Relaxed structures from a DFT study of these cases:
- tricarbonyl(trimethylenemethane)ruthenium adsorbed on a full inhibitor layer of isopropanol (bound by iPrOH → C3H7O* + ½ H2; 3.4 per nm²) on bare Cu(111)
- the reaction Ru(tmm)(CO)3 → Ru(tmm)(CO)2* + CO* (Ru(tmm)(CO)3 = tricarbonyl(trimethylenemethane)ruthenium) at a full inhibitor layer of isopropanol (bound by iPrOH → C3H7O* + ½ H2; 3.4 per nm²) on bare Cu(111)
- tricarbonyl(trimethylenemethane)ruthenium adsorbed on a full inhibitor layer of isopropanol (bound by iPrOH → C3H7O* + ½ H2; 3.4 per nm²), less one molecule per cell, on bare Cu(111)
- the reaction Ru(tmm)(CO)3 → Ru(CO)3* + tmm* (Ru(tmm)(CO)3 = tricarbonyl(trimethylenemethane)ruthenium) at a full inhibitor layer of isopropanol (bound by iPrOH → C3H7O* + ½ H2; 3.4 per nm²), less one molecule per cell, on bare Cu(111)
- the reaction Ru(tmm)(CO)3 → Ru(tmm)(CO)2* + CO* (Ru(tmm)(CO)3 = tricarbonyl(trimethylenemethane)ruthenium) at a full inhibitor layer of isopropanol (bound by iPrOH → C3H7O* + ½ H2; 3.4 per nm²), less one molecule per cell, on bare Cu(111)

They can include metastable forms and reference structures, such as a clean host or a free molecule. Learned potentials proposed many of the starting structures, and made any amorphous part.

A slab (C22Cu108H41O8Ru), relaxed in r2SCAN+rVV10 with the first 54 atoms held:
180
Lattice="13.0813 0 0 -6.5407 11.3288 0 0 0 27.5" pbc="T T F"
Cu 2.907 0 6
Cu 7.267 0 6
Cu 11.628 0 6
Cu 0.727 1.259 6
Cu 5.087 1.259 6
Cu 9.448 1.259 6
Cu -1.454 2.518 6
Cu 2.907 2.518 6
Cu 7.267 2.518 6
Cu 0.727 3.776 6
Cu 5.087 3.776 6
Cu 9.448 3.776 6
Cu -1.454 5.035 6
Cu 2.907 5.035 6
Cu 7.267 5.035 6
Cu -3.634 6.294 6
Cu 0.727 6.294 6
Cu 5.087 6.294 6
Cu -1.454 7.553 6
Cu 2.907 7.553 6
Cu 7.267 7.553 6
Cu -3.634 8.811 6
Cu 0.727 8.811 6
Cu 5.087 8.811 6
Cu -5.814 10.07 6
Cu -1.453 10.07 6
Cu 2.907 10.07 6
Cu 1.454 0 8.055
Cu 5.814 0 8.055
Cu 10.174 0 8.055
Cu -0.727 1.259 8.055
Cu 3.634 1.259 8.055
Cu 7.994 1.259 8.055
Cu 1.454 2.518 8.055
Cu 5.814 2.518 8.055
Cu 10.174 2.518 8.055
Cu -0.727 3.776 8.055
Cu 3.634 3.776 8.055
Cu 7.994 3.776 8.055
Cu -2.907 5.035 8.055
Cu 1.454 5.035 8.055
Cu 5.814 5.035 8.055
Cu -0.727 6.294 8.055
Cu 3.634 6.294 8.055
Cu 7.994 6.294 8.055
Cu -2.907 7.553 8.055
Cu 1.454 7.553 8.055
Cu 5.814 7.553 8.055
Cu -5.087 8.811 8.055
Cu -0.727 8.811 8.055
Cu 3.634 8.811 8.055
Cu -2.907 10.07 8.055
Cu 1.454 10.07 8.055
Cu 5.814 10.07 8.055
Cu 8.698 0.005 10.107
Cu 2.15 1.243 10.1
Cu 10.902 1.244 10.114
Cu 6.522 1.25 10.135
Cu 4.325 2.476 10.098
Cu 8.715 2.511 10.104
Cu 2.179 3.748 10.115
Cu 6.539 3.771 10.077
Cu 10.898 3.767 10.128
Cu 0.003 5.011 10.097
Cu 4.365 5.033 10.067
Cu 8.703 5.004 10.114
Cu -2.163 6.269 10.075
Cu 2.17 6.273 10.082
Cu 0.022 7.547 10.109
Cu 4.368 7.516 10.094
Cu 8.702 7.539 10.078
Cu -2.192 8.815 10.11
Cu 2.162 8.802 10.087
Cu 6.542 8.789 10.108
Cu -4.381 10.049 10.069
Cu -0.007 10.046 10.096
Cu 4.362 10.078 10.091
Cu -2.155 11.323 10.111
Cu 6.541 11.318 10.134
Cu -0.009 2.501 10.161
Cu 6.535 6.292 10.156
Cu 5.042 3.744 12.014
Cu -3.601 6.281 12.034
Cu -3.621 11.279 12.02
Cu 9.379 1.18 12.125
Cu 7.208 2.535 12.14
Cu 2.932 5.038 12.067
Cu 0.782 6.321 12.134
Cu 2.91 7.547 12.083
Cu -1.456 7.552 12.064
Cu -3.594 8.79 12.112
Cu 5.06 8.766 12.075
Cu -5.799 10.044 12.133
Cu 2.92 10.033 12.075
Cu 0.696 11.328 12.144
Cu -1.431 2.521 12.16
Cu 2.846 2.479 12.182
Cu 0.744 3.775 12.18
Cu 9.425 3.816 12.177
Cu 7.285 5.017 12.191
Cu -1.452 5.063 12.172
Cu 7.251 7.495 12.201
Cu 0.761 8.783 12.199
Cu -1.469 10.06 12.183
Cu 5.07 11.246 12.176
Cu 0.74 1.223 12.252
Cu 5.062 1.269 12.262
Cu 5.044 6.277 12.282
O 10.113 2.429 13.465
O 0.028 5.193 13.597
O -4.955 8.658 13.595
O 0.096 10.057 13.642
O 12.627 0.498 13.76
C 2.238 1.972 14.134
H 2.612 10.694 14.217
H 2.003 0.919 14.271
C 4.633 1.369 14.304
Ru 5.785 4.642 14.276
C 7.663 5.104 14.289
H 5.533 9.163 14.258
C 3.592 2.334 14.377
H 3.017 4.36 14.439
H 4.351 0.339 14.501
H 1.477 2.649 14.511
C 4.89 6.278 14.537
H -1.147 7.453 14.536
H -2.559 9.509 14.529
H 1.352 7.293 14.608
H -3.722 7.382 14.597
H 5.585 1.674 14.727
H -5.678 10.581 14.73
C 3.837 3.737 14.806
O 8.707 5.269 14.787
H -2.139 6.009 14.801
C -4.304 8.275 14.829
H 7.018 0.271 14.927
H 10.609 1.108 14.919
H 8.082 1.901 14.891
C 10.225 2.129 14.872
C 0.597 10.514 14.915
C 6.418 11.025 14.905
H -0.891 2.964 14.984
C -0.015 5.677 14.951
H 2.264 9.127 14.981
C 2.066 10.2 15.035
H 4.41 10.327 14.975
C -1.247 6.536 15.132
O 4.35 7.128 15.127
C 5.409 9.911 15.051
H 2.13 5.827 15.209
H -2.218 4.097 15.338
C 1.241 6.445 15.292
C -3.336 9.342 15.282
C 11.224 3.08 15.477
H -3.842 10.29 15.486
C 8.881 2.214 15.567
H -0.082 4.8 15.605
H 6.959 7.358 15.579
H 8.675 3.228 15.896
H 3.754 3.753 15.899
C 7.806 7.935 15.942
C 6.122 3.962 15.995
H 5.488 9.388 16.002
H 2.471 10.577 15.977
H 0.545 1.407 16.088
H -0.212 8.869 16.062
C -0.178 9.957 16.092
H -1.191 10.347 16.118
C -0.049 0.501 16.196
H -1.382 6.824 16.179
H -2.849 9.016 16.202
H 1.194 6.83 16.315
H 8.862 1.567 16.447
H 7.436 8.833 16.435
H 11.346 2.901 16.547
H 12.04 0.773 16.556
H 8.325 7.331 16.69
H 0.317 10.259 17.018
H -6.12 11.211 16.966
O 6.27 3.61 17.083

A slab (C19Cu108H34O7Ru), relaxed in r2SCAN+rVV10 with the first 54 atoms held:
169
Lattice="13.0813 0 0 -6.5407 11.3288 0 0 0 25" pbc="T T F"
Cu 2.907 0 6
Cu 7.267 0 6
Cu 11.628 0 6
Cu 0.727 1.259 6
Cu 5.087 1.259 6
Cu 9.448 1.259 6
Cu -1.454 2.518 6
Cu 2.907 2.518 6
Cu 7.267 2.518 6
Cu 0.727 3.776 6
Cu 5.087 3.776 6
Cu 9.448 3.776 6
Cu -1.454 5.035 6
Cu 2.907 5.035 6
Cu 7.267 5.035 6
Cu -3.634 6.294 6
Cu 0.727 6.294 6
Cu 5.087 6.294 6
Cu -1.454 7.553 6
Cu 2.907 7.553 6
Cu 7.267 7.553 6
Cu -3.634 8.811 6
Cu 0.727 8.811 6
Cu 5.087 8.811 6
Cu -5.814 10.07 6
Cu -1.453 10.07 6
Cu 2.907 10.07 6
Cu 1.454 0 8.056
Cu 5.814 0 8.056
Cu 10.174 0 8.056
Cu -0.727 1.259 8.056
Cu 3.634 1.259 8.056
Cu 7.994 1.259 8.056
Cu 1.454 2.518 8.056
Cu 5.814 2.518 8.056
Cu 10.174 2.518 8.056
Cu -0.727 3.776 8.056
Cu 3.634 3.776 8.056
Cu 7.994 3.776 8.056
Cu -2.907 5.035 8.056
Cu 1.454 5.035 8.056
Cu 5.814 5.035 8.056
Cu -0.727 6.294 8.056
Cu 3.634 6.294 8.056
Cu 7.994 6.294 8.056
Cu -2.907 7.553 8.056
Cu 1.454 7.553 8.056
Cu 5.814 7.553 8.056
Cu -5.087 8.811 8.056
Cu -0.727 8.811 8.056
Cu 3.634 8.811 8.056
Cu -2.907 10.07 8.056
Cu 1.454 10.07 8.056
Cu 5.814 10.07 8.056
Cu 8.698 0.01 10.137
Cu 2.173 1.235 10.076
Cu 10.88 1.226 10.144
Cu -0.008 2.525 10.103
Cu 4.371 2.486 10.094
Cu 8.698 2.487 10.128
Cu 2.165 3.775 10.095
Cu 6.565 3.766 10.145
Cu 10.888 3.759 10.073
Cu 0.002 5.024 10.099
Cu 4.333 5.012 10.094
Cu 8.705 5.031 10.106
Cu -2.203 6.286 10.093
Cu 2.165 6.269 10.098
Cu 6.538 6.277 10.086
Cu 0.014 7.521 10.1
Cu 8.711 7.537 10.08
Cu 4.36 7.553 10.09
Cu -2.166 8.813 10.081
Cu 2.172 8.804 10.07
Cu 6.535 8.797 10.111
Cu -4.38 10.069 10.108
Cu -0.01 10.082 10.137
Cu 4.357 10.066 10.096
Cu -2.173 11.315 10.096
Cu 6.518 11.311 10.088
Cu 6.545 1.244 10.176
Cu 2.851 0.007 12.126
Cu 0.711 1.259 12.079
Cu 2.882 2.509 12.061
Cu 11.617 2.512 12.114
Cu 5.062 3.768 12.103
Cu 9.448 3.769 12.078
Cu -1.474 5.024 12.076
Cu 5.056 6.264 12.078
Cu -1.444 7.542 12.098
Cu 2.89 7.545 12.086
Cu 7.245 7.574 12.103
Cu 5.029 8.716 12.143
Cu -3.612 8.791 12.054
Cu 0.728 8.785 12.107
Cu 2.895 10.032 12.08
Cu 11.598 0.01 12.179
Cu 5.067 1.277 12.166
Cu 0.666 3.702 12.177
Cu 2.963 5.016 12.177
Cu 7.234 4.992 12.188
Cu -3.553 6.294 12.162
Cu 0.689 6.338 12.181
Cu -1.444 10.008 12.179
Cu -5.755 10.066 12.154
Cu 9.457 1.266 12.272
Cu 7.228 2.516 12.297
Cu 0.769 11.27 12.305
O 1.437 4.999 13.479
O 8.015 6.364 13.48
O 5.835 9.962 13.479
O -2.257 11.306 13.522
C 9.861 1.933 14.066
C 6.558 2.583 14.185
C 0.901 10.738 14.235
O 10.812 2.391 14.605
H 2.257 1.193 14.723
Ru 8.006 1.303 14.706
O 5.718 3.233 14.697
H -4.214 9.904 14.668
H 4.303 8.233 14.801
O 0.667 9.73 14.791
C 1.415 5.011 14.914
H -2.806 6.299 14.921
C 8.15 6.629 14.882
H -2.654 9.099 14.927
C 5.827 9.753 14.897
C -2.559 11.252 14.917
H -0.697 4.568 14.967
H 3.417 5.799 15.041
H -0.297 6.298 15.045
H 8.312 7.709 14.988
H 3.688 9.877 14.983
H 3.744 2.06 15.116
H 9.305 4.841 15.142
H 6.016 6.746 15.117
H 2.134 7.029 15.052
H 6.606 9.009 15.115
H 1.717 4.007 15.243
C -3.273 9.951 15.228
H 0.613 0.068 15.28
H 11.989 0.495 15.342
C 3.179 1.149 15.313
C 4.479 9.19 15.297
C 0.002 5.299 15.381
C 9.375 5.901 15.396
C 2.415 6.034 15.412
H -1.602 11.261 15.441
H 6.695 5.174 15.52
C 6.866 6.247 15.588
C 6.172 11.049 15.596
H -3.496 9.865 16.295
C 9.1 0.389 16.444
H 2.913 1.121 16.373
C 8.424 2.704 16.407
H 9.452 3.038 16.437
H 4.413 9.042 16.379
H 10.148 0.658 16.477
H 7.66 3.461 16.528
H -0.063 5.265 16.472
H 9.476 6.002 16.48
H 2.442 6.054 16.505
C 6.779 0.965 16.555
H 6.899 6.538 16.641
H 2.319 10.674 16.593
H 5.982 1.688 16.671
H 6.186 10.916 16.681
H -0.014 11.253 16.715
C 8.124 1.367 16.788

A slab (C19Cu108H34O7Ru), relaxed in r2SCAN+rVV10 with the first 54 atoms held:
169
Lattice="13.0813 0 0 -6.5407 11.3288 0 0 0 25" pbc="T T F"
Cu 2.907 0 6
Cu 7.267 0 6
Cu 11.628 0 6
Cu 0.727 1.259 6
Cu 5.087 1.259 6
Cu 9.448 1.259 6
Cu -1.454 2.518 6
Cu 2.907 2.518 6
Cu 7.267 2.518 6
Cu 0.727 3.776 6
Cu 5.087 3.776 6
Cu 9.448 3.776 6
Cu -1.454 5.035 6
Cu 2.907 5.035 6
Cu 7.267 5.035 6
Cu -3.634 6.294 6
Cu 0.727 6.294 6
Cu 5.087 6.294 6
Cu -1.454 7.553 6
Cu 2.907 7.553 6
Cu 7.267 7.553 6
Cu -3.634 8.811 6
Cu 0.727 8.811 6
Cu 5.087 8.811 6
Cu -5.814 10.07 6
Cu -1.453 10.07 6
Cu 2.907 10.07 6
Cu 1.454 0 8.056
Cu 5.814 0 8.056
Cu 10.174 0 8.056
Cu -0.727 1.259 8.056
Cu 3.634 1.259 8.056
Cu 7.994 1.259 8.056
Cu 1.454 2.518 8.056
Cu 5.814 2.518 8.056
Cu 10.174 2.518 8.056
Cu -0.727 3.776 8.056
Cu 3.634 3.776 8.056
Cu 7.994 3.776 8.056
Cu -2.907 5.035 8.056
Cu 1.454 5.035 8.056
Cu 5.814 5.035 8.056
Cu -0.727 6.294 8.056
Cu 3.634 6.294 8.056
Cu 7.994 6.294 8.056
Cu -2.907 7.553 8.056
Cu 1.454 7.553 8.056
Cu 5.814 7.553 8.056
Cu -5.087 8.811 8.056
Cu -0.727 8.811 8.056
Cu 3.634 8.811 8.056
Cu -2.907 10.07 8.056
Cu 1.454 10.07 8.056
Cu 5.814 10.07 8.056
Cu 8.702 0.007 10.134
Cu 2.177 1.23 10.076
Cu 10.889 1.225 10.139
Cu -0.007 2.524 10.107
Cu 4.369 2.491 10.09
Cu 8.704 2.49 10.121
Cu 2.164 3.775 10.093
Cu 6.552 3.75 10.093
Cu 10.888 3.752 10.079
Cu -0.002 5.026 10.102
Cu 4.331 5.019 10.088
Cu 8.724 5.029 10.096
Cu -2.202 6.293 10.09
Cu 2.162 6.271 10.098
Cu 6.536 6.295 10.078
Cu 0.006 7.526 10.103
Cu 8.716 7.549 10.104
Cu 4.352 7.554 10.09
Cu -2.19 8.82 10.122
Cu 2.166 8.802 10.072
Cu 6.538 8.794 10.111
Cu -4.362 10.052 10.139
Cu -0.011 10.085 10.14
Cu 4.36 10.061 10.097
Cu -2.169 11.318 10.095
Cu 6.528 11.305 10.085
Cu 6.554 1.245 10.17
Cu 2.86 0.004 12.138
Cu 0.717 1.259 12.075
Cu 5.089 1.299 12.142
Cu 2.887 2.513 12.055
Cu 11.621 2.509 12.124
Cu 5.075 3.785 12.087
Cu 9.432 3.772 12.114
Cu -1.484 5.03 12.072
Cu 7.254 5.016 12.07
Cu 5.072 6.259 12.086
Cu -1.435 7.539 12.098
Cu 2.889 7.545 12.087
Cu 7.217 7.492 12.138
Cu 5.034 8.704 12.146
Cu 0.727 8.794 12.115
Cu 2.896 10.027 12.082
Cu -5.758 10.074 12.135
Cu 9.468 1.259 12.234
Cu 0.665 3.705 12.179
Cu 2.969 5.021 12.166
Cu 9.464 6.239 12.168
Cu 0.689 6.337 12.188
Cu -3.599 8.786 12.187
Cu -1.43 10.029 12.201
Cu 5.065 11.324 12.171
Cu 7.234 2.552 12.274
Cu 0.784 11.295 12.319
O 4.303 0.089 13.518
O 1.463 4.994 13.479
O 5.853 9.945 13.466
O 8.637 7.502 13.56
C 9.936 2.043 13.949
C 6.595 2.719 14.169
C 0.92 10.898 14.31
O 10.903 2.466 14.503
H 2.212 1.318 14.677
Ru 8.062 1.457 14.674
O 5.781 3.397 14.683
H 7.509 5.343 14.688
H 3.643 2.355 14.768
H -3.063 5.56 14.83
C 4.065 0.243 14.917
C 1.489 4.996 14.913
H 6.472 6.759 14.894
H 4.337 8.25 14.853
C 5.857 9.772 14.889
O 0.664 9.906 14.876
H -4.009 10.081 14.925
H -0.608 4.508 15.026
H 3.475 5.835 14.983
H 2.162 7.032 15.047
C 8.597 7.173 14.953
H 3.716 9.898 14.989
H -0.24 6.243 15.105
H -2.336 7.151 15.086
H 6.634 9.031 15.116
H 0.674 0.069 15.243
H 12.06 0.538 15.242
C 3.181 1.45 15.168
H 1.825 3.999 15.226
C 7.399 6.288 15.231
C 4.512 9.224 15.317
H -2.388 9.453 15.263
H 5.04 0.413 15.38
C 0.087 5.25 15.426
C 2.479 6.04 15.388
C -3.18 6.514 15.356
C -3.07 10.286 15.448
H -4.592 8.113 15.509
C 6.217 11.086 15.547
H 3.011 1.596 16.239
H 9.577 3.29 16.24
C 8.553 2.943 16.28
H 7.312 6.069 16.299
C 9.226 0.621 16.399
H 10.275 0.879 16.37
H 7.785 3.697 16.392
H -3.148 6.327 16.433
H 4.456 9.11 16.403
H 0.055 5.208 16.517
H 2.541 6.051 16.479
H -3.271 10.35 16.521
C 6.917 1.22 16.585
H 2.442 10.917 16.615
H 6.2 10.998 16.636
C 8.274 1.624 16.741
H 6.133 1.959 16.701
H 6.659 0.191 16.802

A slab (C19Cu108H34O7Ru), relaxed in r2SCAN+rVV10 with the first 54 atoms held:
169
Lattice="13.0813 0 0 -6.5407 11.3288 0 0 0 25" pbc="T T F"
Cu 2.907 0 6
Cu 7.267 0 6
Cu 11.628 0 6
Cu 0.727 1.259 6
Cu 5.087 1.259 6
Cu 9.448 1.259 6
Cu -1.454 2.518 6
Cu 2.907 2.518 6
Cu 7.267 2.518 6
Cu 0.727 3.776 6
Cu 5.087 3.776 6
Cu 9.448 3.776 6
Cu -1.454 5.035 6
Cu 2.907 5.035 6
Cu 7.267 5.035 6
Cu -3.634 6.294 6
Cu 0.727 6.294 6
Cu 5.087 6.294 6
Cu -1.454 7.553 6
Cu 2.907 7.553 6
Cu 7.267 7.553 6
Cu -3.634 8.811 6
Cu 0.727 8.811 6
Cu 5.087 8.811 6
Cu -5.814 10.07 6
Cu -1.453 10.07 6
Cu 2.907 10.07 6
Cu 1.454 0 8.056
Cu 5.814 0 8.056
Cu 10.174 0 8.056
Cu -0.727 1.259 8.056
Cu 3.634 1.259 8.056
Cu 7.994 1.259 8.056
Cu 1.454 2.518 8.056
Cu 5.814 2.518 8.056
Cu 10.174 2.518 8.056
Cu -0.727 3.776 8.056
Cu 3.634 3.776 8.056
Cu 7.994 3.776 8.056
Cu -2.907 5.035 8.056
Cu 1.454 5.035 8.056
Cu 5.814 5.035 8.056
Cu -0.727 6.294 8.056
Cu 3.634 6.294 8.056
Cu 7.994 6.294 8.056
Cu -2.907 7.553 8.056
Cu 1.454 7.553 8.056
Cu 5.814 7.553 8.056
Cu -5.087 8.811 8.056
Cu -0.727 8.811 8.056
Cu 3.634 8.811 8.056
Cu -2.907 10.07 8.056
Cu 1.454 10.07 8.056
Cu 5.814 10.07 8.056
Cu 8.697 0.006 10.13
Cu 2.156 1.247 10.089
Cu 10.88 1.224 10.119
Cu 6.548 1.272 10.141
Cu 0.007 2.506 10.121
Cu 4.367 2.489 10.096
Cu 2.169 3.777 10.091
Cu 6.554 3.763 10.126
Cu 10.88 3.754 10.085
Cu -0.015 5.021 10.118
Cu 4.338 5.033 10.125
Cu 8.709 5.006 10.135
Cu -2.191 6.278 10.059
Cu 2.165 6.265 10.094
Cu 6.539 6.271 10.099
Cu 0.004 7.522 10.089
Cu 4.365 7.525 10.081
Cu 8.71 7.514 10.111
Cu -2.184 8.822 10.079
Cu 2.177 8.805 10.066
Cu 6.558 8.794 10.112
Cu -4.382 10.06 10.086
Cu -0.008 10.077 10.092
Cu 4.363 10.074 10.097
Cu -2.172 11.321 10.088
Cu 6.527 11.314 10.102
Cu 8.73 2.515 10.173
Cu -1.46 7.562 12.043
Cu 2.898 2.486 12.079
Cu 11.611 2.484 12.074
Cu 5.048 3.745 12.089
Cu -1.494 5.004 12.101
Cu -3.613 6.28 12.134
Cu 2.898 7.556 12.07
Cu -3.641 8.79 12.093
Cu 0.736 8.785 12.069
Cu 5.062 8.787 12.062
Cu -1.509 9.989 12.142
Cu 2.905 10.02 12.105
Cu -3.642 11.304 12.068
Cu 0.75 1.259 12.174
Cu 5.033 1.281 12.176
Cu 0.682 3.707 12.158
Cu 2.935 5.016 12.181
Cu 7.26 5.017 12.18
Cu 5.045 6.274 12.153
Cu 0.676 6.35 12.163
Cu 7.295 7.566 12.171
Cu 7.29 10.027 12.176
Cu 0.755 11.302 12.152
Cu 5.059 11.284 12.187
Cu 9.456 1.234 12.254
Cu 7.263 2.557 12.264
Cu 9.464 3.773 12.298
O 1.387 5.026 13.499
O -0.753 11.233 13.499
O 6.466 6.399 13.596
O -6.501 11.324 13.582
C -2.626 5.235 13.892
C 9.093 0.478 14.132
H -1.55 5.433 14.062
H -3.129 6.193 14.112
C 6.839 2.728 14.347
H 4.901 8.407 14.5
O 2.684 10.701 14.524
Ru 8.741 2.368 14.603
H -1.441 2.851 14.586
H 4.077 6.855 14.635
H 1.929 1.434 14.67
O 5.806 3.06 14.782
H 7.388 8.529 14.844
H -1.24 8.897 14.811
H 0.488 9.311 14.804
C 10.024 4.242 14.889
C 1.344 4.988 14.934
H -2.97 10.761 14.888
C -0.838 11.009 14.913
H 2.794 3.394 14.991
C 6.207 6.757 14.958
C -6.165 11.32 14.98
H 0.162 6.787 15.083
C 4.872 7.466 15.066
H -5.463 10.491 15.141
H 4.111 1.103 15.161
H 0.408 2.131 15.242
C 10.785 3.08 15.219
H 0.488 4.355 15.21
H 3.48 4.993 15.245
H 8.092 5.112 15.228
H 1.904 7.061 15.153
C -0.484 9.571 15.232
C 1.083 1.279 15.341
C 4.317 0.058 15.392
H 6.441 0.341 15.384
H 8.297 7.141 15.44
C 2.618 4.361 15.464
H 6.155 5.822 15.535
C 1.103 6.387 15.468
C 7.327 7.64 15.478
H 5.174 10.17 15.538
C 8.786 4.363 15.583
H 11.508 0.586 15.661
C 5.673 11.097 15.813
H 4.619 7.696 16.104
C 8.493 1.687 16.337
H 10.907 2.812 16.263
H -0.436 9.415 16.313
H 1.457 1.247 16.368
H 2.56 4.214 16.545
H 7.137 7.953 16.507
H -2.318 11.241 16.471
H 1.059 6.385 16.56
H 8.757 4.18 16.65
H 5.929 11.051 16.875
O 8.333 1.244 17.383

A slab (C19Cu108H34O7Ru), relaxed in r2SCAN+rVV10 with the first 54 atoms held:
169
Lattice="13.0813 0 0 -6.5407 11.3288 0 0 0 25" pbc="T T F"
Cu 2.907 0 6
Cu 7.267 0 6
Cu 11.628 0 6
Cu 0.727 1.259 6
Cu 5.087 1.259 6
Cu 9.448 1.259 6
Cu -1.454 2.518 6
Cu 2.907 2.518 6
Cu 7.267 2.518 6
Cu 0.727 3.776 6
Cu 5.087 3.776 6
Cu 9.448 3.776 6
Cu -1.454 5.035 6
Cu 2.907 5.035 6
Cu 7.267 5.035 6
Cu -3.634 6.294 6
Cu 0.727 6.294 6
Cu 5.087 6.294 6
Cu -1.454 7.553 6
Cu 2.907 7.553 6
Cu 7.267 7.553 6
Cu -3.634 8.811 6
Cu 0.727 8.811 6
Cu 5.087 8.811 6
Cu -5.814 10.07 6
Cu -1.453 10.07 6
Cu 2.907 10.07 6
Cu 1.454 0 8.056
Cu 5.814 0 8.056
Cu 10.174 0 8.056
Cu -0.727 1.259 8.056
Cu 3.634 1.259 8.056
Cu 7.994 1.259 8.056
Cu 1.454 2.518 8.056
Cu 5.814 2.518 8.056
Cu 10.174 2.518 8.056
Cu -0.727 3.776 8.056
Cu 3.634 3.776 8.056
Cu 7.994 3.776 8.056
Cu -2.907 5.035 8.056
Cu 1.454 5.035 8.056
Cu 5.814 5.035 8.056
Cu -0.727 6.294 8.056
Cu 3.634 6.294 8.056
Cu 7.994 6.294 8.056
Cu -2.907 7.553 8.056
Cu 1.454 7.553 8.056
Cu 5.814 7.553 8.056
Cu -5.087 8.811 8.056
Cu -0.727 8.811 8.056
Cu 3.634 8.811 8.056
Cu -2.907 10.07 8.056
Cu 1.454 10.07 8.056
Cu 5.814 10.07 8.056
Cu 13.06 0 10.101
Cu 10.917 1.239 10.1
Cu 2.156 1.257 10.083
Cu 6.551 1.256 10.146
Cu 4.373 2.479 10.101
Cu 8.723 2.499 10.076
Cu -2.162 3.764 10.098
Cu 2.16 3.777 10.092
Cu 6.566 3.759 10.137
Cu -0.031 5.027 10.143
Cu 4.337 5.008 10.094
Cu 8.713 5.048 10.084
Cu -2.208 6.263 10.126
Cu 2.167 6.277 10.124
Cu 6.545 6.275 10.085
Cu -0.005 7.517 10.094
Cu 4.351 7.542 10.071
Cu 8.715 7.532 10.094
Cu -2.176 8.817 10.094
Cu 2.178 8.796 10.076
Cu 6.527 8.801 10.131
Cu -4.389 10.062 10.087
Cu -0.012 10.077 10.101
Cu 4.356 10.079 10.106
Cu -2.168 11.321 10.094
Cu 2.155 11.285 10.099
Cu -0.019 2.511 10.164
Cu 9.434 3.806 12.033
Cu 9.449 1.159 12.06
Cu 2.932 2.496 12.081
Cu 5.085 3.749 12.1
Cu 5.067 6.259 12.064
Cu -1.467 7.553 12.093
Cu 7.21 7.622 12.139
Cu -3.642 8.83 12.083
Cu 0.716 8.781 12.072
Cu -3.626 11.323 12.064
Cu 0.785 1.27 12.16
Cu 5.067 1.298 12.206
Cu 11.534 2.475 12.207
Cu 0.695 3.722 12.15
Cu 2.965 5.019 12.173
Cu 7.224 4.978 12.175
Cu -3.606 6.336 12.195
Cu 0.683 6.343 12.189
Cu 2.901 7.542 12.151
Cu 5.054 8.774 12.156
Cu -1.5 9.991 12.161
Cu 2.897 10.026 12.193
Cu 7.265 10.059 12.157
Cu 0.799 11.298 12.203
Cu 5.061 11.287 12.219
Cu 7.327 2.511 12.254
Cu -1.544 5.038 12.272
O 1.445 5.001 13.503
O 7.894 6.339 13.474
O -0.726 11.24 13.49
O 0.14 0.072 13.595
C 3.632 8.796 13.568
H -0.719 2.672 13.912
Ru 9.191 2.434 14.201
C -2.005 5.011 14.282
C 7.381 2.828 14.536
H -0.974 5.334 14.454
C 11.475 2.547 14.563
H -2.676 5.798 14.617
O 3.627 8.716 14.741
H -4.967 10.466 14.721
H 1.915 1.595 14.781
H 3.105 3.443 14.826
H 5.759 5.544 14.783
H 0.689 9.411 14.776
C 1.532 4.926 14.939
C 7.729 6.382 14.896
H 5.791 7.318 14.851
H -1.023 8.945 14.893
C -5.819 11.142 14.889
C -0.685 11.07 14.917
C 10.832 3.742 14.989
O 6.368 3.06 15.064
H 3.666 5.102 15.061
H 8.03 8.492 15.052
H -2.802 10.769 15.084
C 9.166 0.847 15.155
H 4.253 1.137 15.218
C 6.254 6.406 15.235
H 0.33 6.713 15.197
H 2.077 6.985 15.245
H -3.554 7.564 15.174
H 6.608 0.438 15.298
H 11.615 1.732 15.258
H 0.749 4.228 15.268
C 2.89 4.384 15.337
H 8.163 5.453 15.278
H 5.907 9.521 15.313
C -0.267 9.653 15.25
C 4.506 0.11 15.488
C 1.279 1.082 15.506
C 1.282 6.297 15.537
C 8.471 7.578 15.455
H 0.492 1.765 15.824
C 6.25 10.447 15.772
O 2.594 11.235 15.822
H 5.373 11.076 15.936
C 9.857 3.562 16.005
H 9.277 4.413 16.339
H 6.096 6.364 16.315
H -0.147 9.529 16.329
H 1.889 0.835 16.378
H 2.943 4.214 16.415
H 8.399 7.608 16.544
H 4.507 0.026 16.577
H 1.262 6.24 16.628
H 6.69 10.209 16.744
H 10.039 2.813 16.767
